First-principles data

crystal, space group, system, functional, surface energy [J/m²]
LaZr3C2N2, R-3m, (01-18) surface, r²SCAN, 1.3